Calculated properties

crystal, symmetry, functional, volume [Å³ per atom]
rhombohedral NiGaF6, #148, r²SCAN, 11